{"formula": "amorphous ternary oxide containing gallium and zinc in a mole ratio of 1 to 1", "case": "Zn atom (bonded to 4 O; 3.87 Å from the defect) at an O vacancy holding one H (charge -1; as H on metal; the missing O was bonded to 2 Ga and 1 Zn; nearest metals Ga at 1.9 Å, Zn at 2.1 Å, Ga at 2.6 Å, Zn at 3.0 Å and Zn at 3.1 Å)", "xc": "LAK on r²SCAN geometries", "remark": "such values missed their lab check; a learned potential made the glass; metals trap two of the electrons", "quadrupole coupling C_Q of ⁶⁷Zn [MHz]": 33.5}
{"formula": "gas-phase dissociative electron attachment e⁻ + La(OH)(OiPr)2 → La(OH)(OiPr)⁻ + OiPr", "xc": "PBE0-D3(BJ)//ωB97X-D3(BJ)", "remark": "not checked against measurements", "thermochemical threshold energy at 0 K [eV]": 3.95}
{"formula": "the reaction SiH2I2* → SiH2I* + I* on Si-terminated tetragonal WSi2(112) precovered with 4.8 CH3 per nm²", "case": "1.24 nm² cell", "xc": "r²SCAN+rVV10//rev-vdW-DF2", "remark": "the same calculation in rev-vdW-DF2 missed its lab check on clean surfaces' barriers; the surface itself rearranges; the barrier may be too high, as the path starts above the reactants' lowest state; the layer rearranges into a higher form than its reference, and a lower one may exist", "reverse activation barrier from the separately adsorbed products [eV]": 1.58}
{"formula": "Si(100)-(2×1), with one H on each dimer atom", "case": "etch step (*Si)2(*SiH)SiI + I2(g) → (*Si)(*SiH)SiI2 + *SiI (I2 breaking the Si-Si back bond), 1.18 nm² cell", "xc": "r²SCAN+rVV10", "remark": "not checked against measurements", "adsorption energy before reaction (negative if bound) [eV]": -0.40, "reaction energy (from the separated reactants to the product) [eV]": 0.56}
{"formula": "a-In–Ga–Zn–O with cation ratio In:Ga:Zn = 2:1:3", "case": "O atom (bonded to 2 In and 1 Zn; 3.79 Å from the defect) at two interstitial H from a split H2 (charge 0; as one H on metal and a hydroxyl; the metals nearest to either H are Zn at 1.7 Å, Zn at 1.8 Å, Zn at 2.2 Å, In at 2.6 Å and In at 2.8 Å)", "xc": "r2SCAN", "remark": "not checked against measurements; a learned potential made the glass; with the core hole its sign may differ", "initial-state O 1s binding-energy shift (relative to its element's mean in the defect-free film) [eV]": -0.72, "initial-state O 1s binding-energy shift (relative to the same atom without the defect) [eV]": 0.14}
{"formula": "CoSi2", "sg": "Fm-3m", "case": "randomly placed Al atoms on Si sites, 12.1 per 100 lattice sites, or 18% of the Si sites", "xc": "PBEsol", "root-mean-square displacement of the atoms from their lattice sites [Å]": 0.05, "largest principal strain against the perfect crystal at equal volume (in any cell, uncertain by up to 2 points) [%]": 0.2}
{"formula": "gas-phase insertion Si(CH3)3(N(CH3)2) + SiHCl → CH3N(CH3)Si(CH3)2SiHClCH3", "xc": "PBE0-D3(BJ)//ωB97X-D3(BJ)", "remark": "the same calculation in ωB97M-V missed its lab check on activation energies", "activation enthalpy at 298 K (from separated reactants, singlet path) [kJ/mol]": 26.0}
{"formula": "splitting of surface-bound Si2H6 into 2 surface-bound SiH3 fragments on rhodium(211) with a pre-existing chlorine coverage of 5.6 atoms per nm²", "case": "in-plane cell area 1.07 nm²", "xc": "RPBE//rev-vdW-DF2", "remark": "the path may rise further; any barrier to entering the layer is left out; only an estimate, as no saddle converged", "energy of the transition state relative to the gas-phase reactant [eV]": 0.69}
{"formula": "first transition state in the aqueous cleavage of the Si-O bond of Si(OSiH3)2(O⁻)-OSiH3 (a cluster model of SiO2 in an alkali) by OH⁻", "case": "3 further explicit waters, etchant at 1 mol/L, associative path; at this point: Si-O forms and H transfer", "xc": "B3LYP-D4/C-PCM", "remark": "continuum solvation is poor at so high a charge", "Si-O distance (bond to the leaving group) [Å]": 1.672, "magnitude of the imaginary frequency [cm-1]": 193, "Si-O distance (forming bond) [Å]": 2.155, "angle between the forming bond and the bond to the leaving group [degrees]": 80}
{"formula": "AlN(10-10) surface without adsorbates", "case": "reaction MeOH → OMe* + H* (dissociative adsorption), A = 0.93 nm² per surface cell", "xc": "HSE06-D3(BJ)//r²SCAN+rVV10", "remark": "r2SCAN+rVV10 missed its lab check on barriers", "activation barrier (from the adsorbed state) [eV]": 0.08, "transition-state energy (relative to the separated reactants) [eV]": -1.53, "reverse barrier [eV]": 1.58}
{"formula": "amorphous InGaZnO4 with 6.9 OH per nm²", "case": "O atom (in C6H19N3OTa; bonded to H and Ta) of the adsorbed product of the step O-Ta(NMe2)4* + H2O → O-Ta(NMe2)3(OH)* + HNMe2 (earlier: Ta(NMe2)5 binds at O-H and loses NMe2 as HNMe2), coverage 0.86 per nm²", "xc": "r²SCAN+rVV10", "remark": "one small patch, and a learned potential made the glass; the surface is metastable, as it has a lower form; the product may have lower forms", "bond length O-H [Å]": 0.96, "bond length O-Ta [Å]": 1.95, "height above the adsorbate-free surface's top heavy atom [Å]": 2.2}
{"formula": "bilayer of GaSe-type Ga2SSe (S-Ga-Ga-Se from the bottom) on PtSe2 in AbC CbbC stacking", "case": "registry given bottom first, anions in caps, strained to a shared lattice constant a", "xc": "HSE06-D3(BJ) on r²SCAN+rVV10 geometries", "remark": "not checked against measurements; sensitive to the layer spacing, which this method didn't relax", "energy relative to AbC AccA stacking [meV per unit cell]": 128.37}
{"formula": "HfZrO4", "sg": "Pc", "case": "Rh on Hf's site, net spin 1 μB at charge -4 and 0 μB at charge -5, in a metastable form at charge -5", "xc": "r2SCAN", "remark": "it has rearranged away from the named sites; one charge is never the lowest (negative U); the host also self-traps holes; such energies were too low in their lab check", "vertical emission energy if radiative (hole capture at charge -5) [eV]": 3.14}
{"formula": "the aqueous cleavage of the Ge-Si bond of Ge(OH)3-SiH3 (a cluster model of SiGe) by water (helped by NH3)", "case": "3 further explicit waters, etchant at 1 mol/L, associative path", "xc": "ωB97M-V/C-PCM//B3LYP-D4", "remark": "this method missed its lab check", "Gibbs energy of the product complex relative to the separated reactants (25 °C) [kJ/mol]": 16.0}
{"formula": "α-cristobalite SiO2(101) surface with 4.9 single silanol groups per nm²", "case": "loss peak (mostly the O-H stretch of weakly hydrogen-bonded OH bonded to Si) in the infrared difference spectrum (after less before, reacting groups only, field normal to the surface, 20 cm-1 line width) of the step O-HfCl3* + iPrOH → O-HfCl2(OiPr)* + HCl (earlier: HfCl4 binds at O-H and loses Cl as HCl), in-plane cell area of 1.6 nm²", "xc": "r²SCAN+rVV10", "remark": "such values missed their lab check in r2SCAN+rVV10; the product may have lower forms", "harmonic wavenumber [cm-1]": 3781}
{"formula": "In on Si's site near the interface of amorphous SiO2 on amorphous InGaZnO4", "case": "0.3 Å into the amorphous SiO2 from interface 2, at a site bonded to 4 O", "xc": "HSE06", "remark": "one site in one model; involves a charge at which the stack's own anions bond to each other; this method missed its lab check", "effective correlation energy U (charge 0) [eV]": 0.39}
{"formula": "hydroxylated wurtzite ZnO(0001), with 5.6 bridging OH per nm²", "case": "reaction O-Sn(iPr)(NMe2)2* + H2O → O-Sn(iPr)(NMe2)(OH)* + HNMe2 (co-reactant's ligand exchange; following O-H* + Sn(iPr)(NMe2)3 → O-Sn(iPr)(NMe2)2* + HNMe2; the grafted Sn is bonded to one O and one OH of the surface), 1.08 nm² cell", "xc": "r²SCAN+rVV10", "remark": "not checked against measurements; the polar slab has an unscreened field", "adsorption energy before reaction (negative if bound) [eV]": -1.19, "reaction energy (from the separated reactants to the separated products) [eV]": -0.04, "reaction energy (from the separated reactants to the separated products, at the best site found) [eV]": -0.89, "reaction energy (from the separated reactants to the adsorbed products, before desorption) [eV]": -1.04, "desorption energy of the gaseous product [eV]": 1.00}
{"formula": "near-interface Si vacancy bearing 4 H atoms in the HfO2/Si(001) stack", "case": "d = 3.1 Å into Si, interface 1: upper Si(001)/HfO2", "xc": "HSE06", "remark": "one site in one model; includes a wider rearrangement of the stack; the carrier is trapped on other atoms nearby; its depth differs with its charge; not checked against measurements", "binding energy (positive if bound) relative to 4 free H atoms (charge +1 before and after) [eV]": 11.24}
{"formula": "the gas-phase protolysis Pt(CH3)3Cp + CH3OH → Pt(CH3O)(CH3)3 + CpH", "xc": "transition-state theory with Eckart tunneling on r²SCAN-D4//ωB97X-D3(BJ)", "remark": "the same calculation in ωB97M-V missed its lab check on rates", "log10 of the rate constant in cm³ molecule⁻¹ s⁻¹ (100 °C, high-pressure limit)": -26.4, "log10 of the rate constant in cm³ molecule⁻¹ s⁻¹ (200 °C, high-pressure limit)": -22.8, "log10 of the rate constant in cm³ molecule⁻¹ s⁻¹ (300 °C, high-pressure limit)": -20.9, "log10 of the rate constant in cm³ molecule⁻¹ s⁻¹ (400 °C, high-pressure limit)": -20.0}
{"formula": "tungsten substituted for scandium at the symmetrical Σ11 (113)[1-10] tilt boundary in Al3Sc with the L1_2 structure", "case": "Γ = 1/1.11 atoms/nm²", "xc": "r2SCAN", "remark": "not checked against measurements", "segregation energy from a substitutional site in bulk Al3Sc (negative if bound) (most stable site) [eV]": -0.88}
{"formula": "gas-phase dissociative ionization e⁻ + As(NH2)(NHtBu)2 → As(NH2)(NHtBu)⁺ + NHtBu + 2 e⁻", "xc": "ωB97M-V//ωB97X-D3(BJ)", "remark": "not checked against measurements", "thermochemical threshold energy at 0 K [eV]": 8.66}
{"formula": "MoC", "sg": "#187", "case": "Mg interstitial defect", "xc": "RPBE on r²SCAN geometries", "remark": "not checked against measurements", "solution energy (against bulk Mg) [eV]": 8.04}
{"formula": "(0001)-oriented β-Si3N4 with 6.0 NH2 and 6.0 NH surface species per nm²", "case": "band of the antisymmetric Si-N stretch of NH bonded to two Si (one mode per cell) at the reacting site before the step N-H* + HfCl4 → N-HfCl3* + HCl, in-plane cell area of 1.5 nm²", "xc": "r²SCAN+rVV10", "remark": "such values missed their lab check in r2SCAN+rVV10; less sure, as it couples to atoms that were held", "harmonic wavenumber [cm-1]": 950}
{"formula": "hydroxylated hexagonal La2O3(0001) surface with 10.0 OH/nm²", "case": "reaction OH* + H2S → SH* + H2O (surface group's replacement), A = 1.20 nm² per surface cell", "xc": "HSE06-D3(BJ)//r²SCAN+rVV10", "remark": "not checked against measurements", "adsorption energy before reaction (negative if bound) [eV]": -0.53}